DFT results

compound  symmetry  system  method  remark  result
(100) As$_4$GaIn$_4$Sb surface  I$\bar{4}$m2  6.5 Å thick layer  DFT-HSE06  -  calculated smallest direct gap 0.969 eV
(110) As$_4$Sc$_5$Se surface  I4/m  12.1 Å thick layer  DFT-r2SCAN  -  surface energy 1.2 J/m²
(11$\bar{2}$0) C$_2$NTa$_4$ surface  R$\bar{3}$m  4.7 Å thick layer  DFT-r2SCAN  -  work function 3.7 eV
Al$_4$PtRu  R$\bar{3}$m  -  AM05  doubtful: it includes the strain energy of another functional's geometry  formation energy -0.4 eV per atom